Simulation summary

r²SCAN+rVV10 run on B2 KCl [Pm-3m, No. 221] finished: elastic constant (C11) = 57.9 GPa, elastic constant (C12) = 9.0 GPa, elastic constant (C44) = 10.3 GPa
r²SCAN+rVV10 run on C7H6NNaO3S2 [P2_12_12_1, No. 19] finished: elastic constant (C44) = 11.2 GPa, elastic constant (C55) = 7.1 GPa, elastic constant (C66) = 12.0 GPa
r2SCAN run on Co2Ni6Ir [C2/m] finished: sizes of spin moments (with spin-orbit coupling, Co) = 2.01 μB, sizes of spin moments (with spin-orbit coupling, Ni) = 0.82 μB, sizes of spin moments (with spin-orbit coupling, Ir) = 0.79 μB, net spin moment (with spin-orbit coupling) = 9.09 μB per formula unit
r2SCAN run on ScMnPt2 [I4/mmm, No. 139] finished: states at the Fermi level = 0.32 per eV per atom
r2SCAN run on TiPd14Sn [P4/mmm, No. 123] finished: nearest neighbours (Ti–Pd) = 2.73 Å, nearest neighbours (Pd–Pd) = 2.75 Å, nearest neighbours (Pd–Sn) = 2.77 Å
r2SCAN run on Sc5Co2As [I4/mcm, No. 140] finished: electrons per atom (filled shells, As 4p) = 4.1, band centre from the Fermi level (filled shells, As 4p) = -3.65 eV
r²SCAN+rVV10 run on La3BiS2 [P-3m1, No. 164] finished: mean Bader basin volume (La) = 23.6 Å³, mean Bader basin volume (Bi) = 42.5 Å³, mean Bader basin volume (S) = 29.2 Å³
r2SCAN run on LaScNi17 [R3m, No. 160] finished: volume = 12 Å³ per atom